Simulation summary

cubic Mo3Ir2O12 (211) (space group No. 230), on: cation by r²SCAN+U -> E_ads(H2O) on a metal or metalloid ion -1.66 eV, E_ads(NH3) on a metal or metalloid ion -2.47 eV, ΔΔE_ads(H2O − NH3) at a metal/metalloid ion site 0.82 eV
ilmenite-type zinc metatitanate (0001), on: cation by r²SCAN+U -> E_ads(H2O) on a metal or metalloid ion -0.82 eV, E_ads(NH3) on a metal or metalloid ion -1.10 eV, ΔΔE_ads(H2O − NH3) at a metal/metalloid ion site 0.27 eV
triclinic MoTeO6 (001) (space group No. 2) by r²SCAN+U -> E_ads(H2O) on a metal or metalloid ion -1.21 eV, E_ads(NH3) on a metal or metalloid ion -1.55 eV, ΔΔE_ads(H2O − NH3) at a metal/metalloid ion site 0.34 eV
monoclinic AgSO4 (silver(II) sulfate) (space group No. 11), (001) surface, on: cation by DFT-r2SCAN -> E_ads(H2O) on a metal or metalloid ion -0.74 eV, E_ads(NH3) on a metal or metalloid ion -0.99 eV, ΔΔE_ads(H2O − NH3) at a metal/metalloid ion site 0.26 eV
rhombohedral HfMnO3 (0001) (space group No. 148), on: cation by DFT-r2SCAN -> E_ads(H2O) on a metal or metalloid ion -0.79 eV, E_ads(NH3) on a metal or metalloid ion -0.95 eV, ΔΔE_ads(H2O − NH3) at a metal/metalloid ion site 0.16 eV
B-type lutetium oxide (20-1) by DFT-r2SCAN (remark: with the H2O split) -> E_ads(H2O) on a metal or metalloid ion -0.94 eV, ΔΔE_ads(H2O − NH3) at a metal/metalloid ion site -0.11 eV
monoclinic Ti3MnGeO10 (110) (space group No. 12), on: cation by r²SCAN+U -> E_ads(H2O) on a metal or metalloid ion -1.21 eV, E_ads(NH3) on a metal or metalloid ion -1.66 eV, ΔΔE_ads(H2O − NH3) at a metal/metalloid ion site 0.45 eV
triclinic Ti7MnO16 (2-12) (space group No. 2) by DFT-r2SCAN (remark: with the H2O split) -> E_ads(H2O) on a metal or metalloid ion -1.70 eV, ΔΔE_ads(H2O − NH3) at a metal/metalloid ion site 0.26 eV
cubic PtNi6O8 (100) (space group No. 225), on: cation by r²SCAN+U (remark: with the H2O split) -> E_ads(H2O) on a metal or metalloid ion -1.30 eV, ΔΔE_ads(H2O − NH3) at a metal/metalloid ion site 0.41 eV
orthorhombic Mn2GeO6 (210) (space group No. 60) by DFT-r2SCAN -> E_ads(H2O) on a metal or metalloid ion -1.59 eV, E_ads(NH3) on a metal or metalloid ion -1.92 eV, ΔΔE_ads(H2O − NH3) at a metal/metalloid ion site 0.33 eV
tetragonal Nb2O5 (niobium pentoxide) (space group No. 85), (001) surface, on: cation by DFT-r2SCAN -> E_ads(H2O) on a metal or metalloid ion -0.72 eV, E_ads(NH3) on a metal or metalloid ion -0.83 eV, ΔΔE_ads(H2O − NH3) at a metal/metalloid ion site 0.11 eV
monoclinic tungsten trioxide (001) (space group No. 14), on: cation by r²SCAN+U -> E_ads(H2O) on a metal or metalloid ion -0.99 eV, E_ads(NH3) on a metal or metalloid ion -1.29 eV, ΔΔE_ads(H2O − NH3) at a metal/metalloid ion site 0.30 eV
ilmenite nickel titanate (01-12) (space group No. 148), on: cation by r²SCAN+U (remark: with the H2O split) -> E_ads(H2O) on a metal or metalloid ion -1.48 eV, ΔΔE_ads(H2O − NH3) at a metal/metalloid ion site -0.10 eV
CuMnO2 (space group C2/m), (100) surface, on: cation by r²SCAN+U -> E_ads(H2O) on a metal or metalloid ion -0.45 eV, E_ads(NH3) on a metal or metalloid ion -0.61 eV, ΔΔE_ads(H2O − NH3) at a metal/metalloid ion site 0.16 eV
tetragonal Mo4GaLi2Rb3O16 (110) (space group No. 122), on: cation by r²SCAN+U -> E_ads(H2O) on a metal or metalloid ion -1.04 eV, E_ads(NH3) on a metal or metalloid ion -0.80 eV, ΔΔE_ads(H2O − NH3) at a metal/metalloid ion site -0.24 eV
VTcO3 (space group R32), (01-12) surface, on: cation by r²SCAN+U (remark: with the H2O split) -> E_ads(H2O) on a metal or metalloid ion -1.55 eV